DFT results

compound & system & method & remark & shift of the defect formation energy on -1.5% hydrostatic volume change, q = +2, Fermi level pinned at the valence band maximum [meV] & shift of the defect formation energy on +1.5% hydrostatic volume change, q = +2, Fermi level pinned at the valence band maximum [meV] & strain-induced shift in formation energy under -2% in-plane biaxial strain on (001), q = +2, E$_F$ = E$_{VBM}$ [meV] & strain-induced shift in formation energy under +2% in-plane biaxial strain on (001), q = +2, E$_F$ = E$_{VBM}$ [meV] & E$_{form}$(ε = -1%) − E$_{form}$(ε = 0), uniaxial σ ∥ [100], q = +2, E$_F$ = E$_V$, lowest-energy orientation [meV] & E$_{form}$(ε = +1%) − E$_{form}$(ε = 0), uniaxial σ ∥ [100], q = +2, E$_F$ = E$_V$, lowest-energy orientation [meV] \\
\hline
zinc oxide & $\mathrm{Rh_{Zn}}$, lowest-energy structure taken separately for each charge & DFT-HSE06 & not checked against measurements & 138 & -139 & 343 & -363 & 57 & -56 \\